DFT results

crystal	system	method	remark	number of conduction electrons per impurity atom	calculated forbidden energy gap of the dopant-free host [eV]
wurtzite CdS (P6₃mc) containing 1.2×10²¹ cm⁻³ of Cl on the S site (6.25% substitution)	periodic impurity array (q = 0), undoped r2SCAN+rVV10 latt. params., w/o SOC	HSE06 on r2SCAN geometries	not checked against measurements	1	2.215